OH-terminated a-SiO2, 4.1 OH/nm², etch step (*O)2Si(OH)2 + HF(g) → (*O)2SiF(OH) + H2O(g) (HF replacing OH), Si site with initial Si–O bond lengths of 1.60, 1.63, 1.64 and 1.64 Å, cell area 1.45 nm² by r²SCAN+rVV10 (remark: one patch of a glass that a learned potential made; one site of one small amorphous model; the surface is metastable, as it has a lower form) → Bader charge of the reacting Si atom at the transition state 3.34 e, Bader charge of the reacting O atom at the transition state -1.41 e, Bader charge of the reacting F atom at the transition state -0.80 e, Bader charge of the reacting H atom at the transition state 0.69 e